Formula	Symmetry	System	Method	Remark	Result
Si0.5Ge0.5(100)-(2×1), with one Cl on each dimer atom	-	etch step (*GeCl)(*Si)2SiCl + Cl(g) → (*Si)2SiCl2 + *GeCl• (Cl• breaking the Si-Ge dimer bond, from the Si side), at a site where one Si atom starts bonded to Cl at 2.05, Si at 2.35, Si at 2.36, Ge at 2.47 Å, 1.22 nm² cell	rev-vdW-DF2//r²SCAN+rVV10	not checked against measurements; one random arrangement of the alloy; without the halogen atom's spin-orbit coupling	ΔE_ads before reaction (negative if bound) -0.36 eV; product energy with respect to the separated reactants -1.90 eV
Co (cobalt)	Fm3̄m	S–vacancy complex, ferromagnetic, S with 12 Co neighbors	PBEsol on rescaled RPBE geometries	not checked against measurements; it has a very soft mode at the vacancy, so its vibrations are rough	vacancy trapping energy of interstitial sulfur (ZPE from RPBE, positive if trapping is favorable) 3.36 eV
ZnSnO₃ in the amorphous state	-	reaction Sn-O + HF → Sn-F + H-O of one molecule with one Sn-O bond, at a representative 2.08 Å Sn–O bond, with the attacked Sn coordinated by 6 O, and the leaving O by 2 Zn and 2 Sn at 100°, 102° and 129° to that bond	r²SCAN+rVV10	a learned potential made the glass	calculated HOMO–LUMO gap at Γ of the initial molecule-free cell 1.22 eV
Al4Sb3As	P-43m	F on Sb's site, an ordered alloy, with the pure elements as reservoirs	rev-vdW-DF2 with HSE06 band edges	not checked against measurements	formation energy with the Fermi level at midgap -2.45 eV; most stable charge state with the Fermi level at midgap 0.00 e
β-gallium oxide	C2/m	Na substituting for Ga, Ga site with 6 O ligands, mean bond length 2.00 Å, net spin moment 1 μB when the charge is +1 and 0 μB when it is 0	HISS	such values missed their lab check	lattice relaxation energy in charge state +1, starting from the relaxed structure of charge state 0 1.38 eV; mean number of phonons emitted (Huang–Rhys factor) on relaxing in charge state +1 from the charge 0 geometry 38; effective phonon frequency ħΩ for charge state +1 in the +1/0 configuration coordinate diagram 32 meV; lattice relaxation energy in charge state 0, starting from the relaxed structure of charge state +1 1.50 eV; mean number of phonons emitted (Huang–Rhys factor) on relaxing in charge state 0 from the charge +1 geometry 36; effective phonon frequency ħΩ for charge state 0 in the +1/0 configuration coordinate diagram 37 meV
amorphous In-Ga-Zn-O (In:Ga:Zn = 1:1:2)	-	Zn atom (bonded to 4 O; 3.48 Å from the defect) at an O vacancy holding one H (charge -1; as H on metal; the missing O was bonded to 2 In and 2 Zn; nearest metals Zn at 1.9 Å, In at 2.1 Å, Zn at 2.7 Å, In at 3.0 Å and Ga at 3.2 Å)	LAK on r²SCAN geometries	such values missed their lab check; a learned potential made the glass; metals trap two of the electrons, and in HSE06 such forms are almost never as stable as charge +1	nuclear quadrupole coupling constant C_Q of ⁶⁷Zn -24.1 MHz
F at the Σ9 (114)[11̄0] symmetric tilt grain boundary in bcc W	-	interstitial solute, areal density 1.17 nm⁻²	LAK + Landauer transport	the same calculation in r2SCAN missed its lab check on pure metals' clean boundaries; may not be converged	change in specific resistance relative to the clean grain boundary 0.12 fΩ m²; specific resistance 1.67 fΩ m²; average reflection probability R 56.1 %; Landauer conductance divided by cross-sectional area 0.3365 ×10¹⁵ S/m²
wurtzite AlN	P63mc	Al on N's site, net spin 2 μB at charge +2 and 3 μB at charge +1	DD-r²SCAN	such values missed their lab check	lattice relaxation energy in charge state +2, starting from the relaxed structure of charge state +1 1.11 eV; mean number of phonons emitted (Huang–Rhys factor) on relaxing in charge state +2 from the charge +1 geometry 29; effective phonon frequency ħΩ for charge state +2 in the +2/+1 configuration coordinate diagram 34 meV; lattice relaxation energy in charge state +1, starting from the relaxed structure of charge state +2 1.41 eV; mean number of phonons emitted (Huang–Rhys factor) on relaxing in charge state +1 from the charge +2 geometry 42; effective phonon frequency ħΩ for charge state +1 in the +2/+1 configuration coordinate diagram 30 meV
α-cristobalite SiO₂(101) with a single-silanol density of 4.9 nm⁻²	-	band of the Hf-H stretch of HfH bonded to four O (one mode per cell) at the reacting site after the step O-Hf(OMe)3* → O-HfH(OMe)2* + H2C=O (earlier: Hf(OMe)4 monomer binds at O-H and loses OMe as MeOH), lateral cell size 1.6 nm²	DFT (PBEsol)	not checked against measurements; another conformer than in r2SCAN+rVV10; the product may have lower forms; rough, from few k-points	sum of the two in-plane components of the infrared intensity per cell 73 km/mol
short-circuited metal-ferroelectric-metal capacitor with (001)-oriented Pca21 Hf₀.₅Zr₀.₅O₂ and RuAl(110) electrodes	-	8 cation planes thick, ordered alloy, CsCl-type RuAl strained to fit the film, abrupt single-domain model, polarization counted from cubic fluorite, with 1/2 O removed and 1/2 N added for each outermost cation at its top interface, polarized away from the top interface, planes counted from the interface that the polarization points away from	r²SCAN+rVV10	not checked against measurements	g(EF) for cation layer 7 0.0054 per eV per cation; g(EF) for cation layer 8 0.095 per eV per cation
Si₂H₆* scission to SiH₃SiH₂* + H* on Si-terminated PtSi (011) (axis convention b < a < c) precovered by 5.1 F nm⁻²	-	simulation cell of 1.58 nm² in the surface plane	optB88-vdW//rev-vdW-DF2	the same calculation in rev-vdW-DF2 missed its lab check on clean surfaces' barriers	activation barrier for the back reaction starting from separately adsorbed products 0.31 eV
Si	Fd-3m	Se on Si's site at the 90° Shockley partial, Burgers vector 1/6⟨112⟩, line along ⟨110⟩, glide plane (111), core structure: glide set, with the double-period reconstruction, one defect per 15.4 Å of line	DFT (r2SCAN)	not checked against measurements	ε(+1/0) − E_VBM,bulk at the core 0.21 eV; bulk defect level (+2/+1) above Ev 0.23 eV; bulk defect level (+1/0) above Ev 0.58 eV
O_i point defect near the interface of a-HfO₂ on a-InGa₃Zn₂O₈	-	6.3 Å into the amorphous InGa3Zn2O8 from interface 1, bonded to 1 Ga + 1 O at charge +1, bonded to 1 Ga + 1 In + 2 Zn at charge -2	DFT (r2SCAN)	one site in one model; the glass itself may hold the carrier; the same calculation in HSE06 missed its lab check	Fermi level above the amorphous InGa₃Zn₂O₈ VBM at which charge states +1 and 0 have equal formation energy 0.43 eV
BaTiO₃/BaSnO₃ superlattice (perovskite structure, (110) orientation)	-	3 and 1 cation planes in turn, stress-free, space group Pmm2, pseudocubic axes a ≤ b	DFT (PBEsol)	the same calculation in r2SCAN+rVV10 missed its lab check; the cell is polar, so this may be a frozen ferroelectric's response	frequency of the a-polarised soft phonon 74 cm^-1; soft-mode frequency along the b axis 74 cm^-1; soft-mode frequency ωs in the c direction 139 cm^-1; fraction of the a-axis ionic permittivity due to the soft mode 0.30; soft-mode dielectric strength normalised to the sum over all polar phonons (E ∥ b) 0.30; relative weight of the soft mode in the phonon part of the permittivity (E ∥ c) 0.19
the reaction Si2Cl6* → 2 SiCl3* on Si-terminated CoSi2(111) precovered with 3.4 acac per nm²	-	1.49 nm² cell, acac: acetylacetonate	harmonic transition-state theory on rev-vdW-DF2	this method missed its lab check on clean surfaces' barriers; the layer has a lower arrangement that the search missed; counts from the reactant's rearranged layer; the top may be too high, as its layer is in a higher form than the reactant's; the barrier may be too low, as DFT didn't follow the whole path; may be too fast, as any rise to the separated fragments isn't counted	common logarithm of the reaction probability per surface collision from the gas phase at 300 °C, layer blocking not included -11.7
elementary step IrH(PF₃)₄* → IrH(PF₃)₃* + PF₃* on Ir(111) at an O precoverage of 5.0 nm⁻²	-	simulation cell of 1.61 nm² in the surface plane	rev-vdW-DF2	this method missed its lab check on clean surfaces' barriers; any barrier to entering the layer is left out; the saddle is mainly another motion than the bond's breaking	transition-state energy referenced to the vapor-phase reactant 0.21 eV
a-InGaZnO₄ with OH (reconstructed) + 0.9 HCl nm⁻²	-	recoil ejection of Cl from the surface, PKA: outermost Cl with 1 Cl–In bond to the surface, E_PKA = 4.817 eV, direction: outward normal, cell: 1.16 nm², temperature: 0 K, one trajectory	r²SCAN molecular dynamics	a learned potential made the glass	instantaneous restoring force experienced by Cl at time 10.3 fs 1.59 eV/Å; instantaneous restoring force experienced by Cl at time 22.3 fs 1.59 eV/Å; instantaneous restoring force experienced by Cl at time 34.3 fs 1.29 eV/Å; instantaneous restoring force experienced by Cl at time 47.8 fs 0.98 eV/Å; instantaneous restoring force experienced by Cl at time 62.8 fs 0.70 eV/Å
β-silicon nitride	-	vanadium substituting for Si, defect charge +1, conc. 1E20 cm-3, temp. 300 K, relaxation-time approx., w/o free-carrier scattering	PBEsol (partly with r²SCAN force constants) + T-matrix and Boltzmann transport	the same calculation in r2SCAN missed its lab check on dopants that give free carriers; the defect's scattering is probably a little low; this method makes the pure crystal's conductivity far too high	frequency at which the cumulative κL reaches 50% of its total 3.7 THz; phonon MFP at 50% thermal conductivity accumulation 260 nm
H₃PO₄-aided aqueous reaction of water with the SiGe model cluster Si(GeH₃)₃-GeH₃ that breaks the Si–Ge bond	-	reactants plus 3 explicit H2O, etchant conc. 1 M, direct non-adduct route	LC-ωPBE-D3(BJ)/SMD//B3LYP-D4	this method missed its lab check; no saddle was found, so a constrained structure stands in for it	first-step Gibbs energy barrier relative to the infinitely separated reactants (Si–O bond making, Si–Ge bond breaking and H transfer, 25 °C) 154.7 kJ mol⁻¹
amorphous In-Ga-Zn-O (In:Ga:Zn = 5:1:3)	-	In atom (neighbours O at 2.13, 2.18, 2.19, 2.20 and 2.60 Å; nearest metal Zn at 3.06 Å; 2.04 Å from the defect) with the most spin in its sphere at an O vacancy with one H 2.4 Å away (charge 0; as H on metal; the missing O was bonded to 2 In, 1 Ga and 1 Zn; the metals nearest to the vacant site are In at 2.0 Å, In at 2.0 Å, In at 2.6 Å, In at 3.3 Å and Ga at 3.5 Å)	LAK on r²SCAN geometries	not checked against measurements; a learned potential made the glass; the structure isn't a minimum in HSE06; it may ionize in a larger cell; the isotropic part lacks core polarization; this form is never the stable one in HSE06	isotropic hyperfine parameter a for In-115 2840 MHz; smallest-magnitude principal value of the ¹¹⁵In hyperfine tensor 2783 MHz; intermediate-magnitude principal value of the ¹¹⁵In hyperfine tensor 2787 MHz; largest-magnitude principal value of the ¹¹⁵In hyperfine tensor 2949 MHz
solution-phase reaction HOCl + SiH(OH)₂(SiH₃) → HCl + SiH(OH)₂(OSiH₃) (solvent: water)	-	1 mol dm⁻³ in pure water, undissociated forms, no explicit solvent	r²SCAN-D4/SMD//B3LYP-D4	checked against only a few measurements	ΔrG(25 °C) -457.6 kJ mol⁻¹
4H-silicon carbide	P6₃mc	Sc–O defect pair (Sc_Si–Oᵢ), ground-state structure at each charge state q	DD-r²SCAN	the spin is unsure; not checked against measurements	ε(+1/0) − Ev 0.47 eV; pressure coefficient of ε(+1/0) − EV 6 meV/GPa; shift per unit pressure of the (+1/0) trap depth measured from the conduction band edge, EC − ET -3 meV/GPa
a-InZnO (In:Zn = 1:3)	-	O atom (bonded to 4 Zn; 3.29 Å from the defect) at an O vacancy (charge 0; the missing O was bonded to 1 In and 3 Zn; nearest metals Zn at 1.5 Å, Zn at 1.5 Å, In at 2.1 Å, Zn at 2.5 Å and Zn at 3.0 Å)	HSE06 on r²SCAN geometries	such values missed their lab check; a learned potential made the glass; it may ionize in a larger cell	¹⁷O quadrupolar coupling constant C_Q -2.30 MHz
a-GaZnO (Ga:Zn = 2:1)	-	O atom (bonded to 2 Ga and 1 Zn at 1.82 to 1.97 Å), pristine structure from quench run 4	HSE06 on r²SCAN geometries	such values missed their lab check; a learned potential made the glass	¹⁷O quadrupolar coupling constant C_Q 6.25 MHz
regular Hf–O bond near the a-HfO₂/monolayer MoS₂ interface	-	1.6 Å into the amorphous HfO2 from interface 1, total charge 0, reaction: Hf-O + H2 → Hf-H + H-O	HSE06+D3(BJ)	one path at one site in one model; not checked against measurements	Ea (forward) 0.54 eV; energy of the transition state relative to the final state 0.25 eV; energy of the final state relative to the initial state 0.29 eV
the gas-phase reaction [Cd(OEt)2]2 → 2 Cd(OEt)2	-	-	a collision-limit estimate on ωB97M-V//PBE0-D3(BJ)	not checked against measurements	upper bound on log10(k∞/s⁻¹) at 200 °C 0.9
cubic gallium arsenide	-	Se–Zn defect pair (Se_As–Zn_Ga), charge 0, atom: Zn with 3 As at 2.42 Å and 1 Se at 2.58 Å, part of the defect	DFT (r2SCAN)	-	ground-state Bader charge of Zn 0.60 e
α-alumina	R3̄c	Zr–Zr defect pair (Zr_Al–Zr_Al), charge +1, spin 1/2, about D3 symmetry, nucleus: Zr with 6 O at 2.02 to 2.16 Å, part of the defect and with the most spin, mean of 2 alike	hybrid DFT (HSE06)	hardly checked against measurements for such a metal; much of the isotropic part may be the PAW potential's error; the isotropic part is numerically unsure by about 3 MHz; the orbital term is left out, and may be large; the isotropic part lacks core polarization	zirconium-91 principal hyperfine coupling (smallest in magnitude) 11.2 MHz; ⁹¹Zr hyperfine interaction tensor eigenvalue of second-largest magnitude 37.6 MHz; largest-magnitude principal value of the ⁹¹Zr hyperfine tensor 37.6 MHz
reaction Ru(CH2CHCHCH2)(PhEt)* → Ru(cyclo[C(CHCH3)CHCHCHCHCH])(CH2CHCHCH2)* + H* on Ru(0001) precovered with 7.5 NH per nm²	-	1.59 nm² cell, PhEt: ethylbenzene	harmonic transition-state theory on rev-vdW-DF2	this method missed its lab check on clean surfaces' barriers; the layer has a lower arrangement that the search missed; may be too fast, as any rise to the separated fragments isn't counted	common logarithm of the reaction probability per surface collision from the gas phase at 300 °C, layer blocking not included 0.0
gas-phase ligand exchange Rh(EtCp)(cod) + AlH3 → RhH(cod) + AlH2(EtCp)	-	cod: 1,5-cyclooctadiene	transition-state theory with Eckart tunneling on r²SCAN-D4//ωB97X-D3(BJ)	not checked against measurements; in ωB97M-V at 300 °C it's limited by the products' separation, so only an upper bound; one step's saddle wasn't found in DFT	decadic logarithm of the reaction rate constant in cm³ per molecule per second at 100 °C in the high-pressure limit -23.0; decadic logarithm of the reaction rate constant in cm³ per molecule per second at 200 °C in the high-pressure limit -19.5; decadic logarithm of the reaction rate constant in cm³ per molecule per second at 300 °C in the high-pressure limit -17.1; decadic logarithm of the reaction rate constant in cm³ per molecule per second at 400 °C in the high-pressure limit -15.5
adsorbed AlH(N(CH₃)₂)2 on RuAl(110) (Al/Ru termination)	-	-	RPBE//rev-vdW-DF2	the same calculation in rev-vdW-DF2 missed its lab check	chemisorption or physisorption energy (negative if bound) -1.77 eV; ΔEf [Al(s), CH₄(g), NH₃(g), H₂(g) reference] 2.78 eV
one H₂ molecule on free-standing monolayer H-phase MoS₂ with a hole of one hexagonal ring (three Mo and three S columns)	-	at the vdW adsorption minimum	r²SCAN+rVV10	the molecule can also react with the sheet	greatest distance by which a membrane atom is displaced 0.01 Å; total spin magnetic moment 0.00 μ_B; size of the largest atomic magnetic moment antiparallel to the main moment, integrated over its PAW sphere 0.32 μ_B; maximum atomic magnetic moment, absolute value integrated over the PAW sphere 0.39 μ_B